Computed values

crystal & symmetry & theory & result \\
\hline
Sn2TaSe4Te2 & P3m1 & rVV10 & second-order elastic constant C$_{33}$ 39.77 GPa; second-order elastic constant C$_{44}$ 7.64 GPa; ν (Hill average) 0.311 \\
Ca1 Cl3 Li1 & No. 161 & PBEsol & second-order elastic constant C$_{33}$ 39.59 GPa; second-order elastic constant C$_{44}$ 14.60 GPa; ν (Hill average) 0.298; isotropic aggregate V$_P$ 4.486 km/s; shear sound speed (polycrystalline) 2.406 km/s; elastic-constant Debye temperature T$_D$ 282.9 K \\
LaRhGa6 & P4/mmm & PBEsol & second-order elastic constant C$_{33}$ 146.2 GPa; second-order elastic constant C$_{44}$ 40.62 GPa; ν (Hill average) 0.310; isotropic aggregate V$_P$ 4.471 km/s; shear sound speed (polycrystalline) 2.347 km/s; elastic-constant Debye temperature T$_D$ 296.2 K \\
Co1 Ir1 V1 & No. 194 & PBEsol & second-order elastic constant C$_{33}$ 588.3 GPa; second-order elastic constant C$_{44}$ 135.7 GPa; ν (Hill average) 0.278; isotropic aggregate V$_P$ 6.131 km/s; shear sound speed (polycrystalline) 3.402 km/s; elastic-constant Debye temperature T$_D$ 490.6 K \\
NaICl6 & R-3 & HSE06 & second-order elastic constant C$_{33}$ 18.99 GPa; second-order elastic constant C$_{44}$ 5.33 GPa; ν (Hill average) 0.273; isotropic aggregate V$_P$ 2.392 km/s; shear sound speed (polycrystalline) 1.337 km/s; elastic-constant Debye temperature T$_D$ 143.2 K \\
B2 Cu2 Mg1 & No. 139 & PBEsol & second-order elastic constant C$_{33}$ 259.1 GPa; second-order elastic constant C$_{44}$ 80.26 GPa; polarization-averaged intraband plasma energy 5.350 eV; Drude plasma frequency for light polarized in the basal plane 5.192 eV; unscreened plasma frequency along c 5.652 eV; orientation-averaged ρλ product 10.37 10⁻¹⁶ Ω m² \\
Ge2 Mg1 Sr1 Zn2 & No. 164 & HSE06 & second-order elastic constant C$_{33}$ 59.07 GPa; second-order elastic constant C$_{44}$ 26.80 GPa; ν (Hill average) 0.294; isotropic aggregate V$_P$ 4.137 km/s; shear sound speed (polycrystalline) 2.233 km/s; elastic-constant Debye temperature T$_D$ 268.4 K \\
Cu1 Pd2 Y3 & No. 123 & PBEsol & second-order elastic constant C$_{33}$ 143.3 GPa; second-order elastic constant C$_{44}$ 35.05 GPa; polarization-averaged intraband plasma energy 4.717 eV; Drude plasma frequency for light polarized in the basal plane 5.092 eV; unscreened plasma frequency along c 3.859 eV; orientation-averaged ρλ product 12.42 10⁻¹⁶ Ω m² \\
La1 Mg1 Pd2 & No. 123 & PBEsol & second-order elastic constant C$_{33}$ 162.7 GPa; second-order elastic constant C$_{44}$ 21.69 GPa; polarization-averaged intraband plasma energy 5.040 eV; Drude plasma frequency for light polarized in the basal plane 4.724 eV; unscreened plasma frequency along c 5.619 eV; orientation-averaged ρλ product 12.61 10⁻¹⁶ Ω m² \\
RuCuAl & P-3m1 & PBEsol & second-order elastic constant C$_{33}$ 393.3 GPa; second-order elastic constant C$_{44}$ 66.75 GPa; polarization-averaged intraband plasma energy 4.484 eV; Drude plasma frequency for light polarized in the basal plane 4.399 eV; unscreened plasma frequency along c 4.649 eV; orientation-averaged ρλ product 10.47 10⁻¹⁶ Ω m² \\
F3 K2 Na1 & No. 139 & PBEsol & second-order elastic constant C$_{33}$ 74.13 GPa; second-order elastic constant C$_{44}$ 15.60 GPa; ν (Hill average) 0.261; isotropic aggregate V$_P$ 4.864 km/s; shear sound speed (polycrystalline) 2.767 km/s; elastic-constant Debye temperature T$_D$ 357.1 K \\
LaIn2NC2 & P-3m1 & WC & second-order elastic constant C$_{33}$ 183.3 GPa; second-order elastic constant C$_{44}$ 40.02 GPa; ν (Hill average) 0.332; isotropic aggregate V$_P$ 5.012 km/s; shear sound speed (polycrystalline) 2.512 km/s; elastic-constant Debye temperature T$_D$ 338.2 K \\